DFT results

We ran rev-vdW-DF2 on neutral C at an interstitial site (C_i) in Hf4Al3 (Cmmm, #65) (28-atom supercell, Al-rich conditions) (remark: doubtful: it includes the strain energy of another functional's geometry) and found that its formation energy E_f is 1.11 eV.
When Y2RuIr3Si4 (C222) is calculated with r²SCAN, the unit cell dimension a is 5.878 Å, the cell length b is 5.880 Å and the lattice parameter c is 9.597 Å.
We ran r²SCAN on SnSi6C2Ge5 (R3m) and found that its unit cell dimension a is 3.764 Å and its lattice parameter c is 64.77 Å.
We ran SevenNet-0 (machine-learned potential) on a neutral Cl vacancy in K5F4Cl (R-3m) (40-atom cell, from the pure elements) and found that its formation energy E_f is 1.86 eV.